Formula	System	Method	Remark	Result
a-In2O3	O atom (bonded to 3 In; 3.05 Å from the defect) at an O vacancy holding one H (charge +1; as H on metal; the missing O was bonded to 4 In; nearest metals In at 2.0 Å, In at 2.3 Å, In at 2.4 Å, In at 2.8 Å and In at 4.0 Å)	HSE06 on r2SCAN geometries	such values missed their lab check; a learned potential made the glass	quadrupole coupling C_Q of ¹⁷O 4.22 MHz
amorphous multicomponent oxide with In, Ga and Zn cations in a mole ratio of 1:2:1	O atom (bonded to 1 In, 1 Ga and 1 Zn; 3.60 Å from the defect) at an O vacancy (charge 0; the missing O was bonded to 1 In, 1 Ga and 1 Zn; nearest metals Ga at 1.7 Å, In at 1.8 Å, Zn at 1.9 Å, Ga at 3.7 Å and In at 4.0 Å)	r²SCAN	such values missed their lab check; a learned potential made the glass	quadrupole coupling C_Q of ¹⁷O 5.35 MHz; field-gradient asymmetry η 0.07
amorphous multicomponent oxide with In, Ga and Zn cations in a mole ratio of 3:2:1	O atom (bonded to 1 In and 2 Ga at 1.84 to 2.08 Å), quenched sample no. 3, free of defects	HSE06 on r2SCAN geometries	such values missed their lab check; a learned potential made the glass	quadrupole coupling C_Q of ¹⁷O 4.23 MHz
amorphous In-Ga mixed oxide with a molar In-to-Ga ratio of 2:1	O atom (bonded to 3 In at 2.04 to 2.31 Å), quenched sample no. 3, free of defects	r²SCAN	such values missed their lab check; a learned potential made the glass	quadrupole coupling C_Q of ¹⁷O 5.53 MHz; field-gradient asymmetry η 0.52
amorphous In-Zn mixed oxide with a molar In-to-Zn ratio of 2:1	O atom (bonded to 2 In and 2 Zn; 3.35 Å from the defect) at interstitial H (charge +1; as a hydroxyl; nearest metals In at 2.6 Å, In at 2.7 Å, In at 2.7 Å, Zn at 2.8 Å and In at 2.9 Å)	HSE06 on r2SCAN geometries	such values missed their lab check; a learned potential made the glass; includes a lasting rearrangement of the glass	quadrupole coupling C_Q of ¹⁷O 3.48 MHz
amorphous multicomponent oxide with In, Ga and Zn cations in a mole ratio of 1:1:2	O atom (bonded to 3 Zn at 1.83 to 1.91 Å), quenched sample no. 7, free of defects	r²SCAN	such values missed their lab check; a learned potential made the glass	quadrupole coupling C_Q of ¹⁷O 4.06 MHz; field-gradient asymmetry η 0.40
amorphous In-Ga mixed oxide with a molar In-to-Ga ratio of 1:2	O atom (bonded to 1 In and 2 Ga; 3.37 Å from the defect) at an O vacancy holding one H (charge +1; as H on metal; the missing O was bonded to 1 In and 2 Ga; nearest metals Ga at 1.9 Å, In at 2.2 Å, Ga at 2.3 Å, Ga at 3.1 Å and Ga at 3.7 Å)	r²SCAN	such values missed their lab check; a learned potential made the glass	quadrupole coupling C_Q of ¹⁷O 5.49 MHz; field-gradient asymmetry η 0.10
amorphous InGaZnO4 quenched at 270 K/ps	O atom (of a hydroxyl; neighbours Zn at 2.04 Å (which has 5 O), Zn at 2.06 Å (4 O), In at 2.21 Å (5 O); H at 0.984 Å; 0.98 Å from the defect) at two interstitial H from a split H2 (charge 0; as one H on metal and a hydroxyl; the metals nearest to either H are Zn at 1.7 Å, In at 2.1 Å, Zn at 2.5 Å, Zn at 2.5 Å and In at 2.7 Å)	LAK on r2SCAN geometries	such values missed their lab check; a learned potential made the glass	quadrupole coupling C_Q of ¹⁷O -5.03 MHz; field-gradient asymmetry η 0.23
amorphous In-Zn mixed oxide with a molar In-to-Zn ratio of 1:2	O atom (bonded to 2 In and 1 Zn; to 3 In and 1 Zn without the defect; 3.26 Å from the defect) at an O vacancy (charge 0; the missing O was bonded to 2 In and 2 Zn; nearest metals In at 1.7 Å, Zn at 2.1 Å, Zn at 2.4 Å, In at 2.6 Å and Zn at 3.2 Å)	LAK on r2SCAN geometries	such values missed their lab check; a learned potential made the glass; it may ionize in a larger cell; the sign means little, as η is near 1	quadrupole coupling C_Q of ¹⁷O -1.70 MHz
amorphous multicomponent oxide with In, Ga and Zn cations in a mole ratio of 10:1:1	O atom (bonded to 4 In; 3.72 Å from the defect) at interstitial H (charge -1; as H on metal; nearest metals Ga at 1.6 Å, In at 2.9 Å, In at 3.1 Å, Zn at 3.2 Å and In at 3.3 Å)	HSE06 on r2SCAN geometries	such values missed their lab check; a learned potential made the glass; the structure isn't a minimum in HSE06; usually not the lowest form at this charge	quadrupole coupling C_Q of ¹⁷O 2.59 MHz
amorphous multicomponent oxide with In, Ga and Zn cations in a mole ratio of 1:1:4	O atom (bonded to 2 In and 2 Zn; 3.14 Å from the defect) at an O vacancy (charge +2; the missing O was bonded to 2 In and 2 Zn; nearest metals Zn at 2.2 Å, Zn at 2.2 Å, Ga at 2.7 Å, In at 2.8 Å and In at 2.9 Å)	LAK on r2SCAN geometries	such values missed their lab check; a learned potential made the glass; the sign means little, as η is near 1	quadrupole coupling C_Q of ¹⁷O -3.12 MHz
amorphous Ga-Zn mixed oxide with a molar Ga-to-Zn ratio of 1:1	O atom (bonded to 1 Ga and 3 Zn; 3.17 Å from the defect) at an O vacancy (charge +2; the missing O was bonded to 2 Ga and 1 Zn; nearest metals Ga at 2.0 Å, Ga at 2.1 Å, Zn at 2.5 Å, Ga at 3.3 Å and Ga at 3.4 Å)	LAK on r2SCAN geometries	such values missed their lab check; a learned potential made the glass	quadrupole coupling C_Q of ¹⁷O -3.38 MHz